Computed values

We ran HSE on V_O with added H near the a-Al2O3/a-InGa3Zn2O8 interface (2.6 Å into the amorphous InGa3Zn2O8 from interface 1) (remark: one site in one model; the glass itself may hold the carrier; the passivant doesn't stay bonded at the defect; includes a wider rearrangement of the stack; this method missed its lab check) and found that its ε(+3/+1) − E_VBM, a-InGa3Zn2O8 is 2.63 eV.
We ran HISS on V_O with added S near the a-HfO2/a-InGa3Zn2O8 interface (0.2 Å into the amorphous HfO2 from interface 1) (remark: one site in one model; the glass itself may hold the carrier; includes a wider rearrangement of the stack; the same calculation in HSE06 missed its lab check) and found that its ε(+4/0) − E_VBM, a-InGa3Zn2O8 is 3.26 eV.